Simulation summary

Formula	Symmetry	Method	Result
UHTeI	R3m	r²SCAN+rVV10	plasma frequency 0.29 eV; root-mean-square Fermi velocity 1.15 ×10⁵ m/s; ρλ 770 ×10⁻¹⁶ Ω m²; lowest free-carrier plasma energy 0.01 eV; ωp,max 0.35 eV; product of resistivity and electron mean free path along the most favourable axis 514 ×10⁻¹⁶ Ω m²
SrRh4Ga6	P-6m2	r²SCAN	plasma frequency 4.06 eV; root-mean-square Fermi velocity 4.68 ×10⁵ m/s; ρλ 15.8 ×10⁻¹⁶ Ω m²; lowest free-carrier plasma energy 3.18 eV; ωp,max 5.40 eV; product of resistivity and electron mean free path along the most favourable axis 9.99 ×10⁻¹⁶ Ω m²
HfV4B2	Cmmm	r²SCAN	plasma frequency 4.39 eV; root-mean-square Fermi velocity 4.22 ×10⁵ m/s; ρλ 11.4 ×10⁻¹⁶ Ω m²; lowest free-carrier plasma energy 3.66 eV; ωp,max 4.75 eV; product of resistivity and electron mean free path along the most favourable axis 10.1 ×10⁻¹⁶ Ω m²
Mn2IrO6	Pnnm	r²SCAN+U	plasma frequency 0.30 eV; root-mean-square Fermi velocity 1.18 ×10⁵ m/s; ρλ 734 ×10⁻¹⁶ Ω m²; lowest free-carrier plasma energy 0.29 eV; ωp,max 0.31 eV; product of resistivity and electron mean free path along the most favourable axis 718 ×10⁻¹⁶ Ω m²
CaBi3	Cmcm	r²SCAN+rVV10	plasma frequency 5.52 eV; root-mean-square Fermi velocity 8.21 ×10⁵ m/s; ρλ 15.8 ×10⁻¹⁶ Ω m²; lowest free-carrier plasma energy 4.54 eV; ωp,max 5.95 eV; product of resistivity and electron mean free path along the most favourable axis 13.5 ×10⁻¹⁶ Ω m²
La3Ga2	P4/mbm	r²SCAN	plasma frequency 3.00 eV; root-mean-square Fermi velocity 3.36 ×10⁵ m/s; ρλ 19.9 ×10⁻¹⁶ Ω m²; lowest free-carrier plasma energy 2.33 eV; ωp,max 3.28 eV; product of resistivity and electron mean free path along the most favourable axis 16.8 ×10⁻¹⁶ Ω m²
Th3P4-type U3As4	I-43d	r²SCAN	plasma frequency 1.00 eV; root-mean-square Fermi velocity 1.46 ×10⁵ m/s; ρλ 74.8 ×10⁻¹⁶ Ω m²; charge-current spin polarization Pj 100 %
Ca2Mg12Au7	P-6	r²SCAN	plasma frequency 4.56 eV; root-mean-square Fermi velocity 6.49 ×10⁵ m/s; ρλ 16.6 ×10⁻¹⁶ Ω m²; lowest free-carrier plasma energy 4.18 eV; ωp,max 5.24 eV; product of resistivity and electron mean free path along the most favourable axis 12.6 ×10⁻¹⁶ Ω m²
Gd3Pt2Si4	C2/m	r²SCAN	plasma frequency 2.71 eV; root-mean-square Fermi velocity 3.70 ×10⁵ m/s; ρλ 27.1 ×10⁻¹⁶ Ω m²; lowest free-carrier plasma energy 2.04 eV; ωp,max 3.18 eV; product of resistivity and electron mean free path along the most favourable axis 20.1 ×10⁻¹⁶ Ω m²
V5Mn4Ru	P4/mmm	r²SCAN	plasma frequency 3.87 eV; root-mean-square Fermi velocity 3.47 ×10⁵ m/s; ρλ 13.2 ×10⁻¹⁶ Ω m²; lowest free-carrier plasma energy 3.54 eV; ωp,max 4.02 eV; product of resistivity and electron mean free path along the most favourable axis 11.9 ×10⁻¹⁶ Ω m²
AuZn5	Cm	r²SCAN	plasma frequency 7.59 eV; root-mean-square Fermi velocity 13.3 ×10⁵ m/s; ρλ 11.7 ×10⁻¹⁶ Ω m²; lowest free-carrier plasma energy 7.29 eV; ωp,max 7.93 eV; product of resistivity and electron mean free path along the most favourable axis 11.3 ×10⁻¹⁶ Ω m²
La2TiRh3Ge4	P-4m2	r²SCAN	plasma frequency 3.57 eV; root-mean-square Fermi velocity 3.66 ×10⁵ m/s; ρλ 15.8 ×10⁻¹⁶ Ω m²; lowest free-carrier plasma energy 1.98 eV; ωp,max 4.14 eV; product of resistivity and electron mean free path along the most favourable axis 12.3 ×10⁻¹⁶ Ω m²
Cs2AgF4	I4/mmm	r²SCAN	plasma frequency 1.68 eV; root-mean-square Fermi velocity 4.47 ×10⁵ m/s; ρλ 80.5 ×10⁻¹⁶ Ω m²; lowest free-carrier plasma energy 0.10 eV; ωp,max 2.06 eV; product of resistivity and electron mean free path along the most favourable axis 53.7 ×10⁻¹⁶ Ω m²
Ti7Zn	I4/mmm	r²SCAN	plasma frequency 2.17 eV; root-mean-square Fermi velocity 1.63 ×10⁵ m/s; ρλ 18.6 ×10⁻¹⁶ Ω m²; lowest free-carrier plasma energy 1.64 eV; ωp,max 2.40 eV; product of resistivity and electron mean free path along the most favourable axis 15.5 ×10⁻¹⁶ Ω m²
Nd5Ga3	I4/mcm	r²SCAN	plasma frequency 1.79 eV; root-mean-square Fermi velocity 1.78 ×10⁵ m/s; ρλ 32.1 ×10⁻¹⁶ Ω m²; lowest free-carrier plasma energy 1.25 eV; ωp,max 2.00 eV; product of resistivity and electron mean free path along the most favourable axis 26.4 ×10⁻¹⁶ Ω m²
YScMgRu	P4mm	r²SCAN	plasma frequency 3.42 eV; root-mean-square Fermi velocity 4.43 ×10⁵ m/s; ρλ 19.6 ×10⁻¹⁶ Ω m²; lowest free-carrier plasma energy 2.96 eV; ωp,max 4.19 eV; product of resistivity and electron mean free path along the most favourable axis 13.0 ×10⁻¹⁶ Ω m²
CuAu6Zn	P4/mmm	r²SCAN	plasma frequency 7.36 eV; root-mean-square Fermi velocity 10.8 ×10⁵ m/s; ρλ 10.1 ×10⁻¹⁶ Ω m²
Ba2Pd3Bi5	Ibam	r²SCAN+rVV10	plasma frequency 3.30 eV; root-mean-square Fermi velocity 5.38 ×10⁵ m/s; ρλ 25.9 ×10⁻¹⁶ Ω m²; lowest free-carrier plasma energy 2.14 eV; ωp,max 4.05 eV; product of resistivity and electron mean free path along the most favourable axis 17.5 ×10⁻¹⁶ Ω m²
Sc2NiGa	Fm-3m	r²SCAN	plasma frequency 3.03 eV; root-mean-square Fermi velocity 3.07 ×10⁵ m/s; ρλ 18.4 ×10⁻¹⁶ Ω m²
Au7Zn3	C2/m	r²SCAN	plasma frequency 7.60 eV; root-mean-square Fermi velocity 11.7 ×10⁵ m/s; ρλ 10.4 ×10⁻¹⁶ Ω m²; lowest free-carrier plasma energy 7.03 eV; ωp,max 8.16 eV; product of resistivity and electron mean free path along the most favourable axis 9.21 ×10⁻¹⁶ Ω m²
Ba2Ag2Au	Amm2	r²SCAN	plasma frequency 3.12 eV; root-mean-square Fermi velocity 4.75 ×10⁵ m/s; ρλ 26.6 ×10⁻¹⁶ Ω m²; lowest free-carrier plasma energy 2.94 eV; ωp,max 3.38 eV; product of resistivity and electron mean free path along the most favourable axis 23.5 ×10⁻¹⁶ Ω m²
InSnSbSe	R3m	r²SCAN+rVV10	plasma frequency 0.93 eV; root-mean-square Fermi velocity 3.91 ×10⁵ m/s; ρλ 287 ×10⁻¹⁶ Ω m²; lowest free-carrier plasma energy 0.44 eV; ωp,max 1.09 eV; product of resistivity and electron mean free path along the most favourable axis 206 ×10⁻¹⁶ Ω m²
La4SbAs2P	P2/m	r²SCAN+rVV10	plasma frequency 0.53 eV; root-mean-square Fermi velocity 3.02 ×10⁵ m/s; ρλ 579 ×10⁻¹⁶ Ω m²; lowest free-carrier plasma energy 0.51 eV; ωp,max 0.57 eV; product of resistivity and electron mean free path along the most favourable axis 529 ×10⁻¹⁶ Ω m²
BaMg8Ag4	I4/mmm	r²SCAN	plasma frequency 4.76 eV; root-mean-square Fermi velocity 5.75 ×10⁵ m/s; ρλ 13.8 ×10⁻¹⁶ Ω m²; lowest free-carrier plasma energy 4.67 eV; ωp,max 4.95 eV; product of resistivity and electron mean free path along the most favourable axis 12.7 ×10⁻¹⁶ Ω m²